DFT results

## AlIn₂P₂As in I-4m2
HSE06@PBE results
calculated band gap: 1.6 eV

## rock-salt BaTe in Fm-3m
GW (G0W0@PBE) results
calculated band gap: 2.5 eV